DFT results

HgAsO$_{3}$ (space group P$\bar{3}$1m, #162); r²SCAN; calculated Kane energy E$_{P}$ of the lowest direct interband transition: 4.05 eV
Li$_{3}$La$_{7}$B$_{8}$O$_{24}$ (space group P1, #1), gap: HSE06, wavelength: 266, thickness: 500; r²SCAN; calculated Kane energy E$_{P}$ of the lowest direct interband transition: 0.04 eV
BaLi$_{2}$S$_{2}$ (space group I4/mmm, #139); r²SCAN+rVV10; calculated Kane energy E$_{P}$ of the lowest direct interband transition: 0.00 eV
SnCdAsP (space group I2$_{1}$2$_{1}$2$_{1}$, #24); r²SCAN+rVV10; calculated Kane energy E$_{P}$ of the lowest direct interband transition: 4.09 eV; calculated optical absorption edge minus bandgap: 0.21 eV
Sn$_{2}$SeS$_{3}$ (space group R$\bar{3}$m, #166); r²SCAN+rVV10; calculated Kane energy E$_{P}$ of the lowest direct interband transition: 0.00 eV; calculated optical absorption edge minus bandgap: 0.84 eV
CdAs$_{2}$ (space group Pna2$_{1}$, #33); r²SCAN+D4; calculated Kane energy E$_{P}$ of the lowest direct interband transition: 1.78 eV; calculated optical absorption edge minus bandgap: 0.16 eV
CuKO$_{2}$ (space group Cmcm, #63); r²SCAN; calculated Kane energy E$_{P}$ of the lowest direct interband transition: 0.00 eV
RbGeI$_{3}$ (space group R3c, #161); r²SCAN+rVV10; calculated Kane energy E$_{P}$ of the lowest direct interband transition: 2.97 eV; calculated optical absorption edge minus bandgap: 0.14 eV